First-principles data

## (001) Ni₃Sn₄ surface (No. 12), 10.2 Å film
PBE results
surface energy: 0.9 J/m²

## (001) PtGe₂ surface (No. 58), 5.8 Å film
PET-OMat-S (machine-learned potential) results
surface energy: 0.9 J/m²

## (10-10) wurtzite AlN surface, 13.5 Å film
r2SCAN results
surface energy: 2.4 J/m²

## (010) AlNbO₄ surface (No. 65), 12.9 Å film
PBE results
remark: doubtful: it includes the strain energy of another functional's geometry
surface energy: 0.3 J/m²

## (110) Li₂AuGa surface (No. 216), 4.4 Å film
r²SCAN+D3(BJ) results
remark: doubtful: it includes the strain energy of another functional's geometry
surface energy: 1.0 J/m²

## (11-20) Ga₂Al₃P₂As₃ surface (No. 160), 5.9 Å film
PBE results
remark: doubtful: it includes the strain energy of another functional's geometry
surface energy: 0.8 J/m²

## (100) Ga₃AsSb₂ surface (No. 44), 4.2 Å film
WC results
remark: doubtful: it includes the strain energy of another functional's geometry
surface energy: 0.5 J/m²

## (111) vacancy-ordered double perovskite Rb₂WCl₆ surface, 5.7 Å film
PBE results
remark: doubtful: it includes the strain energy of another functional's geometry
surface energy: 0.1 J/m²

## (100) Y₂AlSnGe₂ surface (No. 12), 10.4 Å film
PET-MAD-S 1.6 (machine-learned potential) results
surface energy: 1.2 J/m²

## (101) scheelite-type HfGeO₄ surface, 8.8 Å film
PBEsol results
surface energy: 1.7 J/m²

## Pb2SSe (P4/mmm), (110) surface, 8.9 Å film
LDA results
surface energy: 0.4 J/m²

## (100) CoPd surface (No. 59), 6.6 Å film
optB88-vdW results
remark: doubtful: it includes the strain energy of another functional's geometry
surface energy: 2.1 J/m²

## chalcopyrite CuInSe2 (I-42d), (110) surface, 4.2 Å film
PBE results
surface energy: 0.3 J/m²

## (11-20) ordered Mg₀.₅Zn₀.₅O surface (No. 166), 4.5 Å film
rigid-ion Morse (force field) results
surface energy: 2.0 J/m²

## (010) Cd₂MnS₃ surface (No. 44), 18.1 Å film
PBEsol results
surface energy: 0.4 J/m²

## (110) rocksalt ScBi surface (No. 225), 14.7 Å film
PBEsol results
surface energy: 1.0 J/m²